When Cd$_{5}$MgSSe$_{5}$ (R3, no. 146) is calculated with HSE, the lowest optical phonon frequency at Γ (imaginary shown as negative) is 39.37 1/cm. We ran GGA-PBEsol on ZnZr$_{2}$Ti (P4/mmm, no. 123) (remark: doubtful: it relaxed to a cell whose proportions differ from the given one's by over 8%) and found that its lowest optical phonon frequency at Γ (imaginary shown as negative) is 120.6 1/cm, its e-ph resistivity at room temperature (I ∥ ab) is 40.65 uOhm cm, its c-axis resistivity due to electron-phonon scattering at room temperature is 91.27 uOhm cm, its electron-phonon coupling strength λ is 0.754 and its mean free path l$_{e}$ of conduction electrons at room temperature is 2.406 nm. We ran GGA-PBEsol on KGeO$_{6}$I (P312, no. 149) (+2.4% [1$\bar{1}$00] uniaxial strain, lateral dimensions fixed) and found that its lowest optical phonon frequency at Γ (imaginary shown as negative) is 96.39 1/cm, its average high-frequency dielectric constant is 3.171 and its mean long-wavelength refractive index is 1.781. We ran r²SCAN on Rb2LiBi (Cmcm) and found that its lowest optical phonon frequency at Γ (imaginary shown as negative) is 39.44 1/cm. We ran PET-OMAD-S (machine-learned potential) on SrCaAuAl (Amm2, no. 38) and found that its lowest optical phonon frequency at Γ (imaginary shown as negative) is 78.30 1/cm. We ran r²SCAN on Sn$_{2}$SiC (P3m1, no. 156) (+2% axial strain in the [0001] direction) and found that its lowest optical phonon frequency at Γ (imaginary shown as negative) is 63.61 1/cm. When Ta3Ir2In3 (P-62m) is calculated with SevenNet-l3i5 (machine-learned potential) (remark: doubtful: it relaxed to a cell whose proportions differ from the given one's by over 8%), the lowest optical phonon frequency at Γ (imaginary shown as negative) is -55.07 1/cm. We ran PET-MAD-S 1.6 (machine-learned potential) on ordered Al$_{0.4}$Sc$_{0.6}$N (C2/m, no. 12) and found that its lowest optical phonon frequency at Γ (imaginary shown as negative) is 161.3 1/cm. When HfPt$_{3}$S$_{3}$Se$_{5}$ (Pm, no. 6) is calculated with PET-OMAD-S+D3(BJ) (machine-learned potential) (remark: doubtful: it relaxed to a cell whose proportions differ from the given one's by over 8%), the lowest optical phonon frequency at Γ (imaginary shown as negative) is 33.84 1/cm. We ran r²SCAN on Ba$_{3}$CdO$_{4}$ (Cmmm, no. 65) and found that its lowest optical phonon frequency at Γ (imaginary shown as negative) is -121.2 1/cm, its average high-frequency dielectric constant is 4.282 and its mean long-wavelength refractive index is 2.069. When D019 Fe$_{3}$Ga (P6$_{3}$/mmc, no. 194) (+1.6% [0001] uniaxial strain, lateral dimensions fixed) is calculated with r²SCAN, the lowest optical phonon frequency at Γ (imaginary shown as negative) is 17.46 1/cm. We ran HSE on K$_{2}$SnBr$_{4}$ (C2/m, no. 12) and found that its lowest optical phonon frequency at Γ (imaginary shown as negative) is 25.46 1/cm. We ran PET-OMat-S+D3(BJ) (machine-learned potential) on BiPS$_{2}$I$_{2}$ (Pm, no. 6) (fixed BiPSe$_{2}$I$_{2}$ cell) and found that its lowest optical phonon frequency at Γ (imaginary shown as negative) is -210.1 1/cm. We ran vdW-DF2 on Cs2 F4 In1 Rb1 (P2/m, #10) and found that its lowest optical phonon frequency at Γ (imaginary shown as negative) is -55.80 1/cm. When NaScS$_{2}$ (R3m, no. 160) is calculated with PET-OMat-S (machine-learned potential), the lowest optical phonon frequency at Γ (imaginary shown as negative) is 115.8 1/cm. When YNbGe (P4/nmm, no. 129) is calculated with PET-OMat-S (machine-learned potential), the lowest optical phonon frequency at Γ (imaginary shown as negative) is 102.8 1/cm. We ran SevenNet-0 (machine-learned potential) on Zr$_{2}$Co$_{2}$FeNi (C2/m, no. 12) (fixed Zr$_{2}$Co$_{2}$NiPd cell) and found that its lowest optical phonon frequency at Γ (imaginary shown as negative) is 74.55 1/cm. When Mg$_{2}$SiSeS$_{3}$ (P1, no. 1) is calculated with GGA-PBEsol, the lowest optical phonon frequency at Γ (imaginary shown as negative) is 95.24 1/cm. We ran r²SCAN on ordered Sc$_{0.2}$Al$_{0.8}$N (I$\bar{4}$m2, no. 119) (-1.5% axial strain in the [100] direction) and found that its lowest optical phonon frequency at Γ (imaginary shown as negative) is 138.7 1/cm, its orientation-averaged phonon thermal conductivity at room temperature is 102.3 W/m-K, its κ$_{L}$ perpendicular to c at room temperature is 132.4 W/m-K and its isotropic average of the lattice thermal conductivity tensor at room temperature in the absence of isotopic disorder is 102.4 W/m-K. We ran PET-OMat-S+D3(BJ) (machine-learned potential) on Cs$_{2}$AgAuTe$_{2}$ (P$\bar{6}$m2, no. 187) and found that its lowest optical phonon frequency at Γ (imaginary shown as negative) is 31.91 1/cm. When KYS$_{2}$ (R$\bar{3}$m, no. 166) (+1% isotropic strain within the (11$\bar{2}$0) plane) is calculated with GGA-PBEsol, the lowest optical phonon frequency at Γ (imaginary shown as negative) is 99.56 1/cm, the average high-frequency dielectric constant is 4.970 and the mean long-wavelength refractive index is 2.229. We ran GGA-PBEsol on LuScAu$_{2}$O$_{6}$ (P2/m, no. 10) and found that its lowest optical phonon frequency at Γ (imaginary shown as negative) is 45.59 1/cm. We ran GGA-PBEsol on BeZn$_{4}$S$_{3}$Te$_{2}$ (R3m, no. 160) (+2% isotropic strain within the (10$\bar{1}$0) plane) and found that its lowest optical phonon frequency at Γ (imaginary shown as negative) is 33.98 1/cm. When NbMoPd (P4/nmm, no. 129) is calculated with GGA-PBEsol, the lowest optical phonon frequency at Γ (imaginary shown as negative) is 103.9 1/cm. We ran PET-OMAD-S (machine-learned potential) on CaAl$_{2}$Si$_{2}$O$_{8}$ (P$\bar{3}$, no. 147) and found that its lowest optical phonon frequency at Γ (imaginary shown as negative) is 120.5 1/cm, its orientation-averaged phonon thermal conductivity at room temperature is 8.347 W/m-K, its κ$_{L}$ perpendicular to c at room temperature is 9.497 W/m-K, its lattice thermal conductivity in the c direction at room temperature is 6.046 W/m-K and its isotropic average of the lattice thermal conductivity tensor at room temperature in the absence of isotopic disorder is 8.380 W/m-K. When CaAl2Si2O8 (anorthite, P-1) is measured, the thermal conductivity is 1.68 W/(m K) (average over directions), the thermal conductivity is 1.67 W/(m K) (bulk average, natural An96, from water-saturated powder, needle probe) and the thermal conductivity is 1.69 W/(m K) (293 K). We ran SOGGA on Mg$_{2}$Ge$_{2}$PBi$_{3}$ (C2, no. 5) (sheared by +6.75% between the [001] and [010] axes) (remark: doubtful: differences from other cells or methods may come from unequal k-meshes, smearings or other settings) and found that its lowest optical phonon frequency at Γ (imaginary shown as negative) is 35.17 1/cm. When LaTeF (P$\bar{6}$m2, no. 187) is calculated with r²SCAN, the lowest optical phonon frequency at Γ (imaginary shown as negative) is 113.8 1/cm, the orientation-averaged phonon thermal conductivity at room temperature is 6.092 W/m-K, the κ$_{L}$ perpendicular to c at room temperature is 5.616 W/m-K, the lattice thermal conductivity in the c direction at room temperature is 7.042 W/m-K and the isotropic average of the lattice thermal conductivity tensor at room temperature in the absence of isotopic disorder is 6.269 W/m-K. We ran r²SCAN on Au8SeF6 (R-3) (on the lattice of Au8SF6) and found that its lowest optical phonon frequency at Γ (imaginary shown as negative) is -33.54 1/cm. We ran HSE on VMo$_{3}$ (P4/mmm, no. 123) and found that its lowest optical phonon frequency at Γ (imaginary shown as negative) is 184.1 1/cm. When In$_{2}$ZrF$_{6}$ (C2/m, no. 12) (+2% axial strain in the [100] direction) is calculated with r²SCAN, the lowest optical phonon frequency at Γ (imaginary shown as negative) is 33.00 1/cm, the average high-frequency dielectric constant is 3.163 and the mean long-wavelength refractive index is 1.779. We ran GGA-PBEsol on BaHfAs$_{2}$O$_{8}$ (P$\bar{3}$, no. 147) and found that its lowest optical phonon frequency at Γ (imaginary shown as negative) is 39.25 1/cm, its average high-frequency dielectric constant is 3.407, its mean long-wavelength refractive index is 1.846 and its birefringence (n$_{e}$ − n$_{o}$) is -0.013. We ran GGA-PBEsol on Sc$_{4}$IrZn$_{3}$ (P4/mmm, no. 123) and found that its lowest optical phonon frequency at Γ (imaginary shown as negative) is 52.26 1/cm, its e-ph resistivity at room temperature (I ∥ ab) is 37.16 uOhm cm, its c-axis resistivity due to electron-phonon scattering at room temperature is 36.79 uOhm cm, its electron-phonon coupling strength λ is 0.394 and its mean free path l$_{e}$ of conduction electrons at room temperature is 3.980 nm.